Calculated properties

PbBeSi2O6 in C2/c, no. 15 by r²SCAN → nearest neighbours (Si–O) 1.61 Å, nearest neighbours (Be–O) 1.62 Å, nearest neighbours (Pb–O) 2.34 Å
ScTiSnN in P63mc, no. 186 by r²SCAN → interband ε2 (0.5 eV) 40, interband ε2 (0.75 eV) 33, interband ε2 (1 eV) 16, interband ε2 (1.25 eV) 19, interband ε2 (1.5 eV) 21, interband ε2 (2 eV) 19
YFeRuB2 in I-4m2, no. 119 by r²SCAN → mean Bader charge (Y) 1.78 e, mean Bader charge (Fe) 0.31 e, mean Bader charge (Ru) -0.52 e, mean Bader charge (B) -0.78 e
Nb2V2W3 in C2/m, no. 12 by r²SCAN → electrons per atom (filled shells, Nb 4d) 4.3, band centre from the Fermi level (filled shells, Nb 4d) -2.13 eV, electrons per atom (filled shells, V 3d) 3.9, band centre from the Fermi level (filled shells, V 3d) -1.39 eV, electrons per atom (filled shells, W 5d) 5.0, band centre from the Fermi level (filled shells, W 5d) -2.29 eV
Fr3H2Br in P-3m1, no. 164 by r2SCAN+rVV10 → nearest neighbours (Fr–H) 3.25 Å, nearest neighbours (Fr–Br) 3.62 Å
NiAuBi2 in P-3m1, no. 164 by r²SCAN → colour CIELAB (L*) 85, colour CIELAB (a*) 0.00, colour CIELAB (b*) -2, colour CIELAB (C*) 2
UHSeS in R3m, no. 160 by HSE → calculated band gap 1.90 eV
Tl2BaPuBr8 in P2/m, no. 10 by r2SCAN+rVV10 → net moment 0.00 μB per atom